Simulation summary

subsurface interstitial H under the Al-terminated Al3Ta(110) surface, the most weakly bound atom of an adsorbed layer of 10.0 H atoms/nm² (7 per cell), with the others left on the surface, most stable site up to 2.15 Å deep; RPBE on rescaled rev-vdW-DF2 geometries (remark: the same calculation in rev-vdW-DF2 missed its lab check on pure metals); energy difference ΔE with respect to H at the surface adsorption site 0.70 eV
subsurface interstitial H under the Ru/Si-terminated CsCl-type RuSi(110) surface, adsorbate density 9.6 H nm⁻² (7/cell), lowest-energy position of the weakest-bound atom for depths from 2.15 to 4.3 Å, remaining adsorbates on the surface; rev-vdW-DF2 (remark: this method missed its lab check on pure metals); energy difference ΔE with respect to H at the surface adsorption site 1.67 eV
interstitial H atom beneath the RuAl(100) surface with Al termination, adsorbate density 9.8 H nm⁻² (7/cell), lowest-energy position of the weakest-bound atom for depths from 2.15 to 4.3 Å, remaining adsorbates on the surface; RPBE on rescaled rev-vdW-DF2 geometries (remark: the same calculation in rev-vdW-DF2 missed its lab check on pure metals); energy difference ΔE with respect to H at the surface adsorption site 0.73 eV
interstitial H in the Ru(0001) subsurface, weakest-bound of 6 H_ads per cell (10.5 nm⁻²) taken to its lowest-energy H_sub site ≤ 2.15 Å deep, the rest remaining H_ads; r2SCAN+rVV10 on rescaled rev-vdW-DF2 geometries (remark: the same calculation in rev-vdW-DF2 missed its lab check on pure metals; reference state: metastable, as a structure with another adatom moved lies lower); energy difference ΔE with respect to H at the surface adsorption site 0.90 eV
interstitial H in the Ir(111) subsurface, adsorbate density 15.5 H nm⁻² (9/cell), lowest-energy position of the weakest-bound atom for depths from 2.15 to 4.3 Å, remaining adsorbates on the surface; RPBE on rescaled rev-vdW-DF2 geometries (remark: the same calculation in rev-vdW-DF2 missed its lab check on pure metals); energy difference ΔE with respect to H at the surface adsorption site 1.25 eV
subsurface H_i in WSi₂(112) (tetragonal, Si termination), weakest-bound of 8 H_ads per cell (9.7 nm⁻²) taken to its lowest-energy H_sub site ≤ 2.15 Å deep, the rest remaining H_ads; RPBE on rescaled rev-vdW-DF2 geometries (remark: the same calculation in rev-vdW-DF2 missed its lab check on pure metals); energy difference ΔE with respect to H at the surface adsorption site 1.19 eV
interstitial H atom in the subsurface layers of the Al/Sc-terminated Al₃Sc(111) slab, weakest-bound of 9 H_ads per cell (10.3 nm⁻²) taken to its lowest-energy H_sub site ≤ 2.15 Å deep, the rest remaining H_ads; r2SCAN+rVV10 on rescaled rev-vdW-DF2 geometries (remark: the same calculation in rev-vdW-DF2 missed its lab check on pure metals); energy difference ΔE with respect to H at the surface adsorption site 0.22 eV
subsurface interstitial H under the Ni-terminated δ-Ni2Si(100) surface, axes b < a < c, 1.9 H atoms/nm², most stable site 2.15 to 4.3 Å deep; rev-vdW-DF2 (remark: this method missed its lab check on pure metals); energy difference ΔE with respect to H at the surface adsorption site 1.16 eV
interstitial H in the Mo(110) subsurface, weakest-bound of 6 H_ads per cell (10.7 nm⁻²) taken to its lowest-energy H_sub site ≤ 2.15 Å deep, the rest remaining H_ads; RPBE on rescaled rev-vdW-DF2 geometries (remark: the same calculation in rev-vdW-DF2 missed its lab check on pure metals); energy difference ΔE with respect to H at the surface adsorption site 1.04 eV
interstitial H atom beneath the C54-TiSi₂(111) surface with Si termination, axes a < b < c, the most weakly bound atom of an adsorbed layer of 10.3 H atoms/nm² (7 per cell), with the others left on the surface, most stable site up to 2.15 Å deep; rev-vdW-DF2 (remark: this method missed its lab check on pure metals; the clean surface is partly reconstructed; the layer reconstructs the surface, and other reconstructions may be lower); energy difference ΔE with respect to H at the surface adsorption site 0.65 eV
interstitial H in the Cu(111) subsurface, adsorbate density 9.9 H nm⁻² (5/cell), lowest-energy position of the weakest-bound atom for depths from 2.15 to 4.3 Å, remaining adsorbates on the surface; RPBE on rescaled rev-vdW-DF2 geometries (remark: the same calculation in rev-vdW-DF2 missed its lab check on pure metals); energy difference ΔE with respect to H at the surface adsorption site 0.58 eV
interstitial H atom beneath the NiSi₂(111) surface with Si termination, adsorbate density 9.8 H nm⁻² (5/cell), lowest-energy position of the weakest-bound atom for depths from 2.58 to 5.16 Å, remaining adsorbates on the surface; RPBE on rescaled rev-vdW-DF2 geometries (remark: the same calculation in rev-vdW-DF2 missed its lab check on pure metals); energy difference ΔE with respect to H at the surface adsorption site 1.47 eV
interstitial H atom beneath the IrSi(011) surface with Si termination, axes b < a < c, the most weakly bound atom of an adsorbed layer of 10.2 H atoms/nm² (8 per cell), with the others left on the surface, most stable site 2.15 to 4.3 Å deep; rev-vdW-DF2 (remark: this method missed its lab check on pure metals; a whole plane shifted sideways, so it may depend on the slab's size); energy difference ΔE with respect to H at the surface adsorption site 1.31 eV
interstitial H in the W(110) subsurface, weakest-bound of 9 H_ads per cell (15.8 nm⁻²) taken to its lowest-energy H_sub site ≤ 2.15 Å deep, the rest remaining H_ads; RPBE on rescaled rev-vdW-DF2 geometries (remark: the same calculation in rev-vdW-DF2 missed its lab check on pure metals; metastable, as a structure with another adatom moved lies lower); energy difference ΔE with respect to H at the surface adsorption site 1.17 eV
interstitial H in the Rh(111) subsurface, weakest-bound of 8 H_ads per cell (14.2 nm⁻²) taken to its lowest-energy H_sub site ≤ 2.15 Å deep, the rest remaining H_ads; BEEF-vdW on rescaled rev-vdW-DF2 geometries (remark: the same calculation in rev-vdW-DF2 missed its lab check on pure metals); energy difference ΔE with respect to H at the surface adsorption site 0.60 eV
subsurface interstitial H under the Si-terminated tetragonal MoSi2(112) surface, the most weakly bound atom of an adsorbed layer of 9.7 H atoms/nm² (8 per cell), with the others left on the surface, most stable site up to 2.15 Å deep; BEEF-vdW on rescaled rev-vdW-DF2 geometries (remark: the same calculation in rev-vdW-DF2 missed its lab check on pure metals); energy difference ΔE with respect to H at the surface adsorption site 1.12 eV